KMgAlSb2 in C2/m
functional: r2SCAN+rVV10
calculated minimum direct band gap with spin-orbit coupling: 1.05 eV

silver chromium disulfide in P63/mmc, no. 194
functional: r²SCAN
ΔHf: -0.74 eV per atom